DFT results

ScPd6Cu5 (Cmmm, orthorhombic) | r²SCAN | calculated band gap 0.00 eV
K2CeI6 (R-3, rhombohedral) | r2SCAN+rVV10 shifted to the HSE06 gap | refractive index at 589 nm (across c) 2.45 | refractive index at 589 nm (along c) 2.48